Calculated properties

* trigonal cobalt hafnium nitride (CoHfN$_{2}$) (P3m1): r²SCAN volume 11.6 Å³/atom